Calculated properties

Calculations on Sr₄P₂Se [Fd3̄m] (300 K) with r2SCAN+rVV10 yield a phonon frequency at which cumulative κ_lat reaches 50% of the total of 36 cm-1 and a phonon frequency at which cumulative κ_lat reaches 90% of the total of 103 cm-1.